Computed values

With LDA on r2SCAN+rVV10 geometries, we obtain for a free-standing (011) film of 8 cation layers cut from monoclinic (P21/c) HfO2 (with 2 H2O taken up on each face per 37 Å² cell) (remark: not checked against measurements) a formation energy relative to monoclinic P21/c bulk and gas-phase H$_{2}$O at 0 K of 22.3 meV per cation.
Calculations on a free-standing (001) slab of nonpolar orthorhombic (Pbcn) Hf$_{0.5}$Zr$_{0.5}$O$_{2}$ with 6 cation layers (indexed on a 5.0 × 5.7 × 5.2 Å cell, Hf and Zr in alternate planes, with 1 H2O taken up on each face per 28 Å² cell) with one-shot HSE06 on r2SCAN+rVV10 orbitals and geometries (remark: not checked against measurements) yield a formation energy relative to monoclinic P21/c bulk and gas-phase H$_{2}$O at 0 K of 276.7 meV per cation and an energy of the parent bulk crystal relative to the bulk monoclinic (P21/c) phase of 82.6 meV per cation.